Simulation summary

We ran PBE on Zn substituting for In in hexagonal Hf4InAlC2 in No. 187 (1 out of 4) and found that its unit cell dimension a is 3.290 Å, its cell length c is 14.61 Å, its doped-site bond distance d_avg, averaged over the 12 nearest neighbours is 3.201 Å and its atomic volume change ΔΩ/Ω_0 is -0.745 %. When trigonal Pt3Ni5Ge2Si2 in No. 156 is calculated with MACE-MPA-0 (machine-learned potential), the elastic constant C44 is 32.04 GPa and the Poisson's ratio from the Hill-averaged bulk and shear moduli is 0.404. When a two-dimensional (2D) nanosheet of orthorhombic WMoO6 in No. 38 (layer number N = 1) is calculated with HSE06, the calculated min. direct gap is 1.856 eV. When the (10-10) surface of NbCrGe in P-62m (5.8 Å film) is calculated with r2SCAN (remark: doubtful), the work function φ is 4.32 eV. When tetragonal BaSr2PbO in No. 123 is calculated with MACE-MPA-0 (machine-learned potential), the B_0 is 41 GPa. When Hf4AgZnAlGa5 in P-1 is calculated with PET-OMAD-S (machine-learned potential), the B_0 is 119 GPa. We ran WC on a two-dimensional (2D) nanosheet of Sn3PbS2Se2 (remark: doubtful) and found that its CBM depth below vacuum is 3.40 eV. When the rhombohedral NaCrSe2 (11-20) surface in No. 166 (film thickness 3.8 Å) is calculated with LDA (remark: doubtful: it includes the strain energy of another functional's geometry), the γ_surf is 0.65 J m-2. When a two-dimensional (2D) nanosheet of orthorhombic BN in No. 42 (2L) is calculated with rev-vdW-DF2, the IP is 5.92 eV. We ran LDA (VWN) on orthorhombic MoFe2B4 in No. 71 and found that its density of states within about 0.2 eV of the Fermi energy is 0.571 states/eV per atom, its spin polarization P close to the Fermi level is -57.96 % and its maximum spin magnetic moment on a single atom is 0.670 μB. When a neutral H interstitial in Ag3CuI4 in P-43m (32-atom cell, from the pure elements) is calculated with MACE-MPA-0+D3(BJ) (machine-learned potential), the formation enthalpy is 0.82 eV. When the cubic BAs (110) surface (film thickness 20.4 Å) is calculated with PBE, the IP is 5.06 eV. We ran LDA on a (100) film of TaTiSi2 (about 10 Å thick (on the ordered crystal's own axes), with Nb for the outermost Ti) and found that its average nearest-neighbor distance is 2.540 Å, its out-of-plane distance between the outermost atoms is 8.906 Å and its distance from a substituted site to the nearest host atom in the film is 2.505 Å. When tetragonal BaSrZrTiO6 in No. 82 is calculated with PBEsol, the formation energy from the elements is -3.31 eV/atom. When a neutral Ga self-interstitial in wurtzite GaP (36-atom host supercell, Ga-rich regime) is calculated with PBEsol, the formation enthalpy is 2.84 eV. When a (111)-oriented film of Ru (ca. 11 Å thick, outermost ruthenium exchanged for copper) is calculated with PBEsol, the calculated energy gap is 0.00 eV. We ran PBE+D3(BJ) on rhombohedral InGaSSe in No. 160 and found that its CBM effective mass is 0.12 mₑ. We ran r2SCAN on the monoclinic Ru2GeSi (100) surface in No. 4 (film thickness 14.4 Å) and found that its work function φ is 4.59 eV. When tetragonal MoGeSi in No. 107 is calculated with TPSS, the density of states within about 0.4 eV of the Fermi energy is 0.164 states/eV per atom. We ran PBE on the (001) surface of RuPtGeSi in P21 (9.9 Å film) and found that its γ_surf is 1.48 J m-2. We ran HSE06@PBE on the (11-20) surface of Ge3Si in R3m (6.0 Å film, hydrogen-capped) and found that its CBM depth below vacuum is 3.02 eV. We ran optB88-vdW on the cubic InBi (110) surface in No. 216 (film thickness 9.5 Å) and found that its CBM depth below vacuum is 4.03 eV. We ran PBEsol on the monoclinic In2O3 (100) surface in No. 12 (film thickness 11.6 Å) and found that its IP is 6.43 eV. When In2O3 (Ia-3) is measured, the ionisation energy is 8.15 eV. We ran SevenNet-l3i5 (machine-learned potential) on the 2H-CuAlO2 (11-20) surface in No. 194 (film thickness 7.1 Å) and found that its γ_surf is 1.27 J m-2. We ran PBE+D3(BJ) on a two-dimensional (2D) nanosheet of monoclinic Pt3S2Se4 in No. 12 (layer number N = 1) and found that its average nearest-neighbor distance is 2.457 Å, its out-of-plane distance between the outermost atoms is 2.683 Å, its unit cell dimension a is 3.645 Å and its unit-cell parameter b is 18.96 Å. When the monoclinic Li2LuBiS4 (010) surface in No. 12 (film thickness 5.8 Å) is calculated with PBEsol, the γ_surf is 0.96 J m-2. We ran PBEsol on tetragonal YSc2InN4 in No. 139 and found that its unit cell dimension a is 4.641 Å, its cell length c is 9.212 Å, its density is 5.852 g cm⁻³, its average nearest-neighbor distance is 2.303 Å and its shortest interatomic distance is 2.302 Å. When a two-dimensional (2D) nanosheet of orthorhombic Mo2SSe3 in No. 31 (2L) is calculated with HSEsol (remark: doubtful), the IP is 5.94 eV. We ran LDA on the orthorhombic AuCuIn8 (010) surface in No. 21 (film thickness 17.9 Å) (remark: doubtful) and found that its density of states within about 0.2 eV of the Fermi energy is 0.379 states/eV per atom. When cubic CsPbBr3 in No. 221 is calculated with r2SCAN, the calculated energy gap is 2.06 eV. We ran PBEsol on N substituting for C in Si7C in P-1 (1 in 4) (remark: doubtful: it relaxed to a cell whose proportions differ from the given one's by over 8%) and found that its substitution energy is -1.02 eV. We ran revPBE+D3 on cubic SnS2 in No. 227 and found that its calculated min. direct gap is 1.398 eV. In experiments on SnS2 (CdI2 type, P-3m1), the smallest direct gap is 2.88 eV (single crystal, forbidden direct transitions, optical absorption).